Calculated properties

[HSE06 at r2SCAN's lattice] cubic BN (F-43m), nearest-neighbor C_{B}–V_{B} pair, charge 0, Cs symmetry: minimum C-N bond distance at the defect site = 1.405 angstrom